DFT results

initially unpassivated ZrN(100) with sulfur adsorbed to an areal density of 19.1 atoms/nm², reaction S(g) → S(surface), surface area of 0.84 nm² per cell | rev-vdW-DF2//r2SCAN+rVV10 (remark: not checked against measurements; a rebuilt layer, which a real surface needn't reach; the slab may be too thin) | mean reaction energy (from zero up to this coverage) -3.72 eV
strontium-doped ZrO2 in the polar Pca2_1 phase, Sr on 6.25% of cation sites with compensating V_O on 3.12% of O sites, (111)-oriented film at 0% biaxial strain, single Zr30Sr2O62 special quasirandom structure, lowest unconstrained polarization-switching path found for 32 formula units | DFT (LDA) (remark: not checked against measurements) | switching barrier 24.5 meV per formula unit
SiO2 on Si0.75Ge0.25(001) pseudomorphic to Si, Si dangling bond (backed by two Si and one Ge, a model of the Pb1 centre) with N in place of the Si near the interface, depth in Si0.75Ge0.25 = 1.0 Å, relative to interface 1 | hybrid DFT (HSE06) (remark: one site in one model; shallow levels aren't counted) | stable charge across the gap of Si0.75Ge0.25 0.00 e
h-boron nitride [P63/mmc], (O(N)–N(B)) defect complex, at the measured lattice, charge 0, spin 1/2, about Cs symmetry, nucleus: N with 1 N at 1.39 Å and 2 B at 1.44 to 1.48 Å, 1.39 Å from the atom with the most spin, mean of 2 alike | hybrid DFT (HSE06) | net p spin on the atom (in its PAW sphere) 0.024 electrons
the reaction Co(acac)3* → Co(CH3C(O)CHC(CH2)O)(acac)2* + H* on Co/Si-terminated CoSi(100) precovered with 3.8 I per nm², 1.56 nm² cell, acac: acetylacetonate | optB88-vdW//rev-vdW-DF2 (remark: the same calculation in rev-vdW-DF2 missed its lab check on clean surfaces' barriers; the search may have missed a lower arrangement of the layer; any barrier to entering the layer is left out) | energy of the transition state relative to the gas-phase reactant -0.31 eV
In-Ga-Zn oxide (amorphous, 1:4:1 metal atomic ratio), O atom (of a hydroxyl; neighbours In at 2.16 Å (which has 6 O), In at 2.45 Å (6 O); H at 0.970 Å; 0.97 Å from the defect) at interstitial H (charge +1; as a hydroxyl; nearest metals In at 2.5 Å, In at 2.7 Å, Ga at 3.0 Å, In at 3.2 Å and In at 3.3 Å), spectral broadening 1 eV, measured ZnO peak used as the energy calibration standard | r2SCAN with a full core hole (remark: not checked against measurements; a learned potential made the glass) | peak cross-section of the O K-edge absorption (1st of 2 peaks) 1.49 Mb | peak cross-section of the O K-edge absorption (2nd of 2 peaks) 0.79 Mb
diffusion of the pair of substitutional Sb and a vacancy on Si sites along the coincidence interface of tetragonal MoSi2(110) with Si-terminated 3C-SiC(111), matched at 4:9 surface cells, rotated by 0.1°, SiC strained by -2% and -2.3% | DFT-PBEsol (remark: the same calculation in r2SCAN missed its lab check; an idealized interface) | migration barrier (along [-111]) 1.79 eV | migration barrier (in the plane, perpendicular to [-111]) 1.79 eV | migration barrier in the easiest direction minus the bulk's 0.82 eV | migration barrier in the easiest direction minus the bulk's, plus the segregation energy -0.21 eV
pristine Mo(110) after an uptake of 1.2 F atoms nm⁻², recoil ejection of F from the surface, one trajectory with 5.442 eV imparted along the outward normal to the topmost atom, F, held to the surface by 3 F-Mo bonds, 0.84 nm² surface cell at 0 K | r2SCAN molecular dynamics (remark: the fragment may still share charge with the slab where its flight was stopped) | magnetic moment within the F's atomic spheres (at 7.44 fs) 0.00 μB | magnetic moment within the F's atomic spheres (at 15.84 fs) 0.00 μB | magnetic moment within the F's atomic spheres (at 24.03 fs) 0.00 μB | magnetic moment within the F's atomic spheres (at 35.73 fs) 0.00 μB | magnetic moment within the F's atomic spheres (at 49.63 fs) 0.38 μB | magnetic moment within the F's atomic spheres (at 62.33 fs) 0.45 μB
molybdenum mononitride (MoN) [Pnma], He(i) diffusion | RPBE on rescaled r2SCAN geometries (remark: not checked against measurements) | migration barrier for diffusion along [010] (without zero-point energy) 0.91 eV | migration barrier for diffusion along [010] (with zero-point energy from r2SCAN) 0.88 eV
reduced-density amorphous InGaZnO4 (ρ = 5.24 g cm⁻³), O atom (bonded to 1 In, 2 Ga and 1 Zn; to 1 In and 2 Ga without the defect; 2.95 Å from the defect) at an O vacancy with one H 4.2 Å away (charge -1; as H on metal; the missing O was bonded to 2 In and 1 Zn; the metals nearest to the vacant site are In at 1.6 Å, In at 1.8 Å, Zn at 2.2 Å, Zn at 2.6 Å and In at 3.4 Å) | LAK on r2SCAN geometries (remark: such values missed their lab check; a learned potential made the glass; metals trap two of the electrons, and in HSE06 such forms are almost never as stable as charge +1) | quadrupole coupling C_Q of ¹⁷O -3.12 MHz
MFM capacitor at V = 0 (film: Pca21 ZrO2 (001), both electrodes: Mo (110)), 8 cation planes thick, bcc Mo strained to fit the film, abrupt single-domain model, polarization counted from cubic fluorite, with 1/2 H added for each outermost cation at its top interface, at the top electrode | PBEsol with a finer k-mesh on r2SCAN+rVV10 geometries (remark: the same calculation in r2SCAN+rVV10 missed its lab check; includes any change in the interface's bonding) | change in the electron barrier on polarization switching (pointing away from the electrode minus toward it) 0.20 eV
molybdenum monocarbide (MoC) [P-6m2], Be(C) defect | PBEsol on r2SCAN geometries (remark: not checked against measurements) | solution energy (against bulk Be and diamond) 3.13 eV